First-principles data

LiZn2GaSe4 (I-42m) was studied in TASK, where its electron band mass equals 0.24 m_e.
ordered In0.625Ga0.375P0.5As0.5 (R3m, #160) was studied in HISS, where its calculated widest DOS gap near the Fermi level EF equals 1.006 eV and its calculated energy gap between occupied and unoccupied states equals 1.006 eV.
Within DFT-PBEsol, Ti substituting for Ta in TaReSi (P31m) (1 in 9) is found to have an electronic DOS in a window of about ±0.4 eV centered on the Fermi energy of 0.541 states/eV per atom.
Within TASK, the Si2CGe (110) surface (Fmm2, #42) (film 4.9 angstroms in thickness) is found to have an electron affinity χ of 4.6 eV.
Within DFT-r2SCAN, the AlGa2N3 (100) surface (Cmc2_1, #36) (film 9.5 angstroms in thickness) is found to have an electron affinity χ of 3.5 eV.
Within DFT-PBEsol, a neutral missing carbon atom (site 2 of 3) in Ta4V2C3 (P3m1, #156) (36 atoms per supercell, pure elements as reference) is found to have an E_f of 3.1 eV.
Within DFT-HSE06, a neutral Se vacancy (site 2 of 2) in a sheet of Zr3S2Se4 (27-atom cell) is found to have an electron affinity χ of 4.8 eV.
Within DFT-r2SCAN, the (100) surface of SrTcO3 (C2/m) (12.2 Å film) is found to have a specific surface energy of 0.5 J m⁻².
Within DFT-PBEsol, Sn substituting for Al in PtNi3Al4 (I4/mmm) (1 in 16) is found to have a substitution energy E_sub of 1.6 eV.
the Ti6Co7 (10-11) surface (R-3m, #166) (film 4.0 angstroms in thickness) was studied in DFT-PBEsol, where its E_vac − EF equals 3.9 eV.
Within DFT (LDA), bismuth at the tin position in Sr4SnO6 (R-3c, #167) (1 of 4 replaced) is found to have a calculated energy gap between occupied and unoccupied states of 0.061 eV.
A (100) thin film of V3Mo (approximately 9 Å thick, {100} in cubic notation) was studied in HISS, where its E_vac − EF equals 3.6 eV.
The (110) surface of TaPt (P4/nmm) (7.1 Å film) was studied in HSE12s, where its calculated electronic band gap equals 0.0 eV. Experimentally, bulk TaPt (phase not stated) has a band gap of 0 eV (a metal, no gap).
Within PET-MAD-S 1.6 (machine-learned potential), KHfS2 (R-3m, #166) is found to have a volume per atom of 22 Å^3/atom.
Within DFT-PBEsol, the CoCu4Al5 (010) surface (C2/m, #12) (film 8.0 angstroms in thickness) (remark: doubtful) is found to have an electronic DOS in a window of about ±0.2 eV centered on the Fermi energy of 0.464 states/eV per atom.
A sheet of Pt4S3Se5 (Pm) (1 layer) was studied in rVV10 (remark: doubtful), where its ionization potential (IP) equals 5.9 eV.
Within DFT-PBEsol, silicon at the carbon position (next to 4 Ta and 2 W) in Ta2W3TiC6 (P4mm, #99) (1 of 24 replaced) is found to have an electronic DOS in a window of about ±0.4 eV centered on the Fermi energy of 0.384 states/eV per atom.
A sheet of AsP3 (Pm) (1 layer) was studied in r2SCAN+D3(BJ), where its mean nearest-neighbour distance equals 2.273 Å, its thickness between the outermost atoms equals 1.333 Å, its unit cell dimension a equals 3.343 Å and its b lattice parameter equals 5.784 Å.
Within PBEsol+D3(BJ)-ATM, Hf2IrAl8 (P4/mmm, #123) is found to have a volume per atom of 16 Å^3/atom.
ordered PbSi0.5Ge0.5O3 (Fm-3m, #225) was studied in DFT-r2SCAN, where its bulk modulus K equals 209 GPa.
Within DFT (LDA), zinc at the magnesium position (10-fold site) in Mg4AuSn (R-3m, #166) (1 of 16 replaced) is found to have an electronic DOS in a window of about ±0.4 eV centered on the Fermi energy of 0.370 states/eV per atom.
the Ta2NbMo3 (110) surface (P4/mmm, #123) (film 9.0 angstroms in thickness) was studied in DFT-r2SCAN, where its electronic DOS in a window of about ±0.2 eV centered on the Fermi energy equals 0.822 states/eV per atom.
Within DFT-r2SCAN, a neutral missing phosphorus atom (site 2 of 2) in ordered Ga0.5Al0.5P0.75Sb0.25 (Amm2, #38) (simulation box of 32 atoms) is found to have a total spin magnetic moment of the cell of 1 μ_B and a largest atomic spin magnetic moment of 0.111 μ_B.
A neutral O interstitial in MgCd6ZnSe8 (I-4m2) (32-atom cell, from the pure elements) was studied in DFT-HSE06 (remark: doubtful: it includes the strain energy of another functional's geometry), where its E_f equals 0.0 eV.
Y4In2O (I4/mmm, #139) was studied in DFT-r2SCAN, where its unit cell dimension a equals 4.631 Å and its lattice parameter c equals 16.45 Å.
Within DFT-HSE06, zirconium at the indium position (site 2 of 2) in Zn3In2Se6 (R3, #146) (1 of 6 replaced) (remark: doubtful: it includes the strain energy of another functional's geometry) is found to have a substitution energy E_sub of -0.4 eV.
NbMo5CN5 (Pm, #6) was studied in DFT-r2SCAN, where its electronic DOS in a window of about ±0.4 eV centered on the Fermi energy equals 0.430 states/eV per atom.
Chlorine at the sulfur position (3-fold site) in Cs2PbZn2S4 (C2/m, #12) (1 of 12 replaced) was studied in MACE-MPA-0 (machine-learned potential), where its substitution energy E_sub equals -0.2 eV.
Phosphorus at the oxygen position (next to 2 Ca and 4 Sr) in ordered Sr0.75Ca0.25O (Pm-3m, #221) (1 of 16 replaced) was studied in r2SCAN50, where its calculated energy gap between occupied and unoccupied states equals 4.109 eV, its total spin magnetic moment of the cell equals 1 μ_B and its largest atomic spin magnetic moment equals 0.633 μ_B.
Within DFT-r2SCAN, nitrogen at the phosphorus position (site 2 of 4) in In7P4AsSb2 (Cm, #8) (1 of 12 replaced) is found to have a unit cell dimension a of 18.72 Å, a b lattice parameter of 4.284 Å, a lattice parameter c of 10.53 Å, an average of the 4 shortest interatomic distances from the doping site of 2.246 Å and a change in average atomic volume of -2.093 %.
Within DFT-r2SCAN, antimony at the germanium position in Fe2Co5Ge (Pbam, #55) (1 of 4 replaced) is found to have a unit cell dimension a of 4.898 Å, a b lattice parameter of 9.611 Å, a lattice parameter c of 3.937 Å, an average of the 12 shortest interatomic distances from the doping site of 2.629 Å and a change in average atomic volume of 1.748 %.
CoPd2Pt2Ni4 (Imm2) was studied in PBEsol+DMFT, where its calculated electronic band gap equals 0.0 eV.